Computed values

Compound  Symmetry  System  Functional  Remark  Specific surface energy [J m-2]
beta-germanium(IV) nitride  #176  (0001) surface plane, slab thickness = 6.2 Å  DFT (LDA)  doubtful: it includes the strain energy of another functional's geometry  2.3
ordered Hf$_{0.5}$Ti$_{0.5}$O$_{2}$  #4  (001) surface plane, slab thickness = 15.1 Å  SevenNet-l3i5 (machine-learned potential)  -  2.1